Computed values

compound, symmetry, system, theory, result
Mg2TaPt3, P4/mmm, -, WC, density of states within about 0.4 eV of the Fermi energy 0.426 states/eV per atom
Zr3IrRhAuZn3, P3, "Al_Zn defect, 1-in-9 replacement", DFT (r2SCAN), density of states within about 0.4 eV of the Fermi energy 0.570 states/eV per atom
YRuAl11, P-1, "neutral Al vacancy (next to 12 Al, 1 Ru and 1 Y), 26-atom cell", r2SCAN+SOC, density of states within about 0.4 eV of the Fermi energy 0.368 states/eV per atom
Co3Si, Pm-3m, "neutral Co vacancy, 32-atom cell", hybrid DFT (HSE06), density of states within about 0.4 eV of the Fermi energy 0.230 states/eV per atom; spin polarisation of the electronic states near the Fermi level 7.24 %; net spin magnetic moment per cell 38.72 μ_B; maximum local spin moment 1.822 μ_B